DFT results

Formula & System & Functional & Isotropic ¹¹B hyperfine coupling constant [MHz] & A_dip(¹¹B) (A∥ = A_iso + 2A_dip) [MHz] & Nuclear quadrupole coupling constant of ¹¹B [MHz] & Integrated spin magnetization in the atom's Voronoi volume [electrons] \\
\hline
c-boron nitride & Si–vacancy defect pair (Si_B–v_B), charge +1, spin 3/2, about Cs symmetry, nucleus: B with 4 N at 1.53 to 1.58 Å, 3.09 Å from the atom with the most spin, mean of 2 alike & PBEsol on HSE06 geometries & -4.63 & 0.89 & 0.32 & 0.001 \\